DFT-PBE run on AgCdVO4 in Pnma, -1.2% uniaxial strain along [001] finished: m_h* (harmonic average over directions) = 2.304 m_0, energy difference ΔE with respect to the unstrained lattice = 0.511 meV per atom, uniaxial stress (tension positive) = -0.947 GPa
DFT-PBE run on LiBaBiTeO6 in No. 216 (remark: doubtful) finished: m_h* (harmonic average over directions) = 1.396 m_0
DFT-PBE run on K2Sn2AsSb in No. 156, uniaxial [1-100] strain of +2%, laterally clamped (remark: doubtful: the gap is so narrow that the bands may be inverted) finished: m_h* (harmonic average over directions) = 0.353 m_0
DFT-PBE run on GaAl2AsSb2 in Pm, +0.75% shear strain between [010] and [100] finished: m_h* (harmonic average over directions) = 0.260 m_0, energy difference ΔE with respect to the unstrained lattice = 0.197 meV per atom, shear component of the stress tensor = 0.298 GPa
DFT-PBEsol run on HfZrGe2O8 in No. 38 (remark: doubtful) finished: m_h* (harmonic average over directions) = 1.547 m_0
GFN1-xTB (tight binding) run on WMoS2Se2 in No. 164, [1-100] axis strained uniaxially by -1% (remark: doubtful: it relaxed to a cell whose proportions differ from the given one's by over 8%) finished: m_h* (harmonic average over directions) = 0.949 m_0, energy difference ΔE with respect to the unstrained lattice = 0.919 meV per atom, uniaxial stress (tension positive) = -1.626 GPa
GFN1-xTB (tight binding) run on W3MoS8 in No. 44, uniaxial [100] strain of +2%, laterally clamped (remark: doubtful) finished: m_h* (harmonic average over directions) = 0.998 m_0
DFT-PBE run on ZrSnGe3SiN8 in No. 6 (remark: doubtful) finished: m_h* (harmonic average over directions) = 2.043 m_0
PBEsol+D3 run on MgZn3O4 in No. 156 finished: m_h* (harmonic average over directions) = 0.674 m_0
PBE+D3(BJ) run on Ga8P5As3 in No. 6 finished: m_h* (harmonic average over directions) = 0.183 m_0
DFT-PBEsol run on Sr2ZrTiO6 in No. 38 (remark: doubtful) finished: m_h* (harmonic average over directions) = 1.311 m_0
DFT-PBE run on ScGe2SbTe5 in No. 156 finished: m_h* (harmonic average over directions) = 0.125 m_0
optB88-vdW run on ScYAlN3 in P3m1 finished: m_h* (harmonic average over directions) = 0.432 m_0, Voigt–Reuss–Hill shear modulus = 117.8 GPa, Young's modulus (Voigt–Reuss–Hill average) = 293.1 GPa, elastic stiffness coefficient c11 = 354.8 GPa, elastic stiffness coefficient c12 = 121.4 GPa
LAK run on Cd3Zn3SSe5 in P3m1 finished: m_h* (harmonic average over directions) = 0.465 m_0
rev-vdW-DF2 run on MgZnSSe in No. 156, pressurized to 3 GPa finished: m_h* (harmonic average over directions) = 0.393 m_0
DFT-PBEsol run on In6Se5S, 2D form, ε = +2% along the shortest lattice translation, zero transverse strain (remark: doubtful) finished: m_h* (harmonic average over directions) = 3.460 m_0
WC run on Cd4Se3Te in Cm, +2.25% shear strain between [010] and [100] finished: m_h* (harmonic average over directions) = 0.129 m_0, energy difference ΔE with respect to the unstrained lattice = 0.460 meV per atom, shear component of the stress tensor = 0.230 GPa
WC run on lead(II) selenide in No. 194 finished: m_h* (harmonic average over directions) = 0.242 m_0 [measured: PbSe (halite, Fm-3m): hole mass 0.34 m_e]
LAK run on TiSi2GeO8 in No. 2, pressurized to 12 GPa finished: m_h* (harmonic average over directions) = 1.455 m_0
DFT-r2SCAN run on ZrSi3O8 in Fmm2, +1.5% biaxial strain in the (100) plane (remark: doubtful) finished: m_h* (harmonic average over directions) = 1.891 m_0
DFT-PBEsol run on Li4SrSe2I2 in No. 123, [110] axis strained uniaxially by -2% finished: m_h* (harmonic average over directions) = 0.659 m_0, energy difference ΔE with respect to the unstrained lattice = 1.561 meV per atom, uniaxial stress (tension positive) = -0.920 GPa
DFT-PBE run on LiAg3Cl4 in No. 12 (remark: doubtful) finished: m_h* (harmonic average over directions) = 0.993 m_0
DFT-PBEsol run on Ga2AlAs3 in No. 44 finished: m_h* (harmonic average over directions) = 0.098 m_0
DFT (LDA) run on InGaSSe, 2D form, +0.5% in-plane biaxial strain finished: m_h* (harmonic average over directions) = 0.276 m_0, energy difference ΔE with respect to the unstrained lattice = 0.421 meV per atom, mean in-plane stress (σ_xx + σ_yy)/2 (negative in compression) = 0.426 N/m